Computed values

Hg2CdTe2S [Cmc2_1, no. 36] by r2SCAN+rVV10 => bulk modulus B 48 GPa